Computed values

Task: estimate the r²SCAN result for Mo<sub>4</sub>GaSe<sub>8</sub> in F-43m.
Answer: spin splitting between the valence band edges 0.08 eV and spin splitting between the conduction band edges 0.75 eV

Task: estimate the r²SCAN result for Bi<sub>2</sub>PrO<sub>4</sub>Br in P4/mmm.
Answer: m<sub>pol</sub> (holes) 2.3 mₑ

Task: estimate the r²SCAN shifted to the HSE06 gap result for V<sub>2</sub>EuCa<sub>2</sub>O<sub>8</sub> in R-3m.
Answer: direct-transition absorption coefficient α(589 nm) 13 per μm

Q: What does r²SCAN give for Al<sub>2</sub>Ca<sub>6</sub>NF in Fm-3m?
A: The rigidity modulus is 23.4 GPa, the E-modulus is 60.0 GPa, the Poisson ratio (ν) is 0.28 and the universal anisotropy index A^U is 3.0.